[HSE06-D3(BJ)//r²SCAN+rVV10] amorphous SiO2 with 4.1 OH per nm², tris(cyclopentadienyl)lanthanum adsorbed, 1.45 nm² cell (remark: not checked against measurements; one patch of a glass that a learned potential made; the slab has a lower form): molecular adsorption energy (negative if bound) = -1.61 eV